Calculations on an O atom (bonded to 1 In, 1 Ga and 1 Zn; 2.81 Å from the defect) at interstitial H (charge -1; as a hydroxyl; nearest metals Zn at 2.5 Å, Zn at 2.5 Å, Ga at 2.7 Å, In at 2.9 Å and Ga at 3.0 Å) in a-InGaZnO4 with r2SCAN (remark: such values missed their lab check; a learned potential made the glass; it may ionize in a larger cell; metals trap two of the electrons, and in HSE06 such forms are almost never as stable as charge +1) yield a quadrupole coupling C_Q of ¹⁷O of 4.73 MHz and a field-gradient asymmetry η of 0.73. Calculations on the reaction O-WF5* + Si2H6 → O-WHF4* + SiH2(SiH3)F (ligand swap with a co-reactant; following O-H* + WF6 → O-WF5* + HF; the grafted W is bonded to one O of the surface) on hydroxylated α-cristobalite SiO2(101) with 4.9 single silanols per nm² (1.63 nm² supercell) with r2SCAN+rVV10 (remark: not checked against measurements) yield an activation barrier (from the adsorbed state) of 1.03 eV, a transition-state energy (relative to the separated reactants) of 0.65 eV, a reverse barrier (from the adsorbed products) of 0.56 eV and an overall barrier (largest rise from any state to a later one, desorption included) of 1.03 eV.